DFT results

Task: estimate the BEEF-vdW result for Pt2Ni5Ga2 (C2/m) (remark: doubtful: it includes the strain energy of another functional's geometry).
Answer: formation energy -0.25 eV per atom

Q: What does SevenNet-0 (machine-learned potential) give for LaLi₂SbO₄ (Imma)?
A: The formation energy is -2.12 eV per atom.

Q: What does HSE06 give for PdLaGe₂ (Cmcm)?
A: The formation energy is -0.96 eV per atom.

Task: estimate the r2SCAN+rVV10 result for AgCoZr₄ (P4/mcc).
Answer: formation energy -0.11 eV per atom